Simulation summary

Cs2NaFeH6 (P-3m1), (11-20) surface, 6.2 Å film by HSE06 => valence band maximum below the vacuum level 3.4 eV
Na3BrI2 (I4/mmm), (110) surface, 9.4 Å film by r²SCAN-L => valence band maximum below the vacuum level 6.1 eV
Na3LuCl6 (R-3), (11-20) surface, 14.0 Å film by BLYP+D3 => valence band maximum below the vacuum level 6.7 eV
PbSn5Te6 (C2/m), (010) surface, 13.4 Å film by HSE06 => valence band maximum below the vacuum level 4.7 eV